formula & symmetry & case & method & result & observed \\
\hline
Ba3Sb2O8 & R-3m & - & r²SCAN & average volume per atom 17.6 Å^3/atom & - \\
monoclinic scandium sesquitelluride & C2/m & - & optB86b-vdW & mass density 5.37 g/cm^3; decomposition energy (negative if stable) 11 meV/atom; Fermi-level density of states 0.04 per eV per atom & Sc2Te3 (hexagonal): density 5.29 g/cm³ (298 K) \\
tetragonal YScPd4SnGe & P4/mmm & - & r²SCAN & average volume per atom 17.6 Å^3/atom & - \\
cubic stannic sulfide & Fd-3m & - & HSE06 with spin-orbit coupling & difference between the direct and fundamental band gaps (HSE06+SOC) 0.13 eV; HSE06 energy gap without minus with spin-orbit interaction 0.00 eV & - \\
tetragonal CdZnGe2P4 & I-4 & - & HSE06+D3 & magnetic moment 0.00 μB per atom & - \\
MgZr6Al3C8 & Pm & - & r²SCAN & shear modulus μ 148 GPa; E 355 GPa & - \\
cubic MnFe2Co & F-43m & (110) surface plane & r²SCAN & workfunction 4.65 eV & - \\
rhombohedral TlBa6Zr6TaO21 & R-3 & - & r²SCAN & average volume per atom 14.7 Å^3/atom & - \\